TiGaO3 (space group R3c)
functional: DFT-PBE
density of states within about 0.4 eV of the Fermi level: 0.536 states/eV per atom
spin polarisation near the Fermi level: 93.52 %
largest spin moment on one atom: 0.998 μB

RhNi2Al3 (space group C2/m), (001) surface, 18.7 Å film
functional: DFT-PBEsol
calculated band gap: 0.0 eV